First-principles data

tetragonal LiKTe in P4/nmm, no. 129 (+2% equibiaxial strain in (001)) was studied in HSE03, where its theoretical direct gap E_g,dir equals 2.974 eV. B2 IrAl in Pm-3m was studied in rev-vdW-DF2 (remark: doubtful), where its density of states within about 0.2 eV of the Fermi energy equals 0.285 states/eV per atom.